Computed values

* Li₆CdCl₈ (space group Fm3̄m, No. 225): DFT (PBE) (remark: doubtful) orientationally averaged effective hole mass (harmonic average) 1.510 m₀
* Ba3Ti2ZrO9 (space group Cmmm): revTPSS (remark: doubtful) orientationally averaged effective hole mass (harmonic average) 1.305 m₀
* HfSnC₂ (space group P3m1, No. 156): DFT (PBE) orientationally averaged effective hole mass (harmonic average) 0.378 m₀
* Sn2S3Se (space group Imm2): vdW-DF (remark: doubtful) orientationally averaged effective hole mass (harmonic average) 0.626 m₀
* zincblende GeC, +1% biaxial strain in the (001) plane: DFT (PBEsol) orientationally averaged effective hole mass (harmonic average) 0.361 m₀, E(ε) − E(0) 2.546 meV atom⁻¹, mean in-plane normal stress in the tension-positive convention 3.489 GPa
* Sr3ZrTi2O9 (space group P-3m1), -1.5% biaxial strain in the (11-20) plane: DFT (PBEsol) orientationally averaged effective hole mass (harmonic average) 1.187 m₀, E(ε) − E(0) 6.542 meV atom⁻¹, mean in-plane normal stress in the tension-positive convention -5.442 GPa
* Zn₃InScO₆ (space group R3m, No. 160), on the lattice of Zn3InGaO6: SCAN orientationally averaged effective hole mass (harmonic average) 1.148 m₀
* Cs2CuBiF6 (space group Fm-3m): r2SCAN meta-GGA orientationally averaged effective hole mass (harmonic average) 1.359 m₀
* BaSrTi₂O₆ (space group R3m, No. 160), -2% biaxial strain in the (0001) plane: PBEsol+U (remark: doubtful) orientationally averaged effective hole mass (harmonic average) 1.135 m₀
* ordered AlP₀.₂₅Sb₀.₇₅ (space group Pmm2, No. 25): DFT (PBEsol) orientationally averaged effective hole mass (harmonic average) 0.332 m₀
* Ge₂SiN₄ (space group R3m, No. 160): PBE+D3(BJ) orientationally averaged effective hole mass (harmonic average) 0.696 m₀
* ZnIn₂SiO₆ (space group R3̄, No. 148): DFT-LDA (remark: doubtful) orientationally averaged effective hole mass (harmonic average) 1.655 m₀